Calculated properties

At the r²SCAN level, a Ga atom (bonded to 4 O; 3.10 Å from the defect) at an O vacancy holding two H (charge +2; as one H on metal and a hydroxyl; the missing O was bonded to 2 Ga and 1 Zn; nearest metals Ga at 2.0 Å, Zn at 2.1 Å, Ga at 2.5 Å, Ga at 3.1 Å and In at 3.4 Å) in a-InGaZnO<sub>4</sub> (remark: not checked against measurements; a learned potential made the glass; without the cell's charged background, about 0.2 eV higher per unit of positive charge; with the core hole its sign may differ) shows a Ga 1s BE shift (initial state only) vs. mean Ga BE of the defect-free film of 0.08 eV and an initial-state Ga 1s core-level binding energy shift relative to the same atom in the defect-free structure of 0.09 eV.